{"formula": "In2YAlN4", "sg": "P3m1", "case": "+1.5% biaxial strain in the (0001) plane", "xc": "DFT (PBE)", "a-axis lattice constant [Å]": 3.580, "unit cell dimension c [Å]": 11.15, "density [g/cm^3]": 5.384, "mean nearest-neighbour (NN) spacing [Å]": 2.095, "shortest In–neighbor distance in the first coordination shell [Å]": 2.177, "distance from indium to the furthest atom in its first coordination sphere [Å]": 2.217}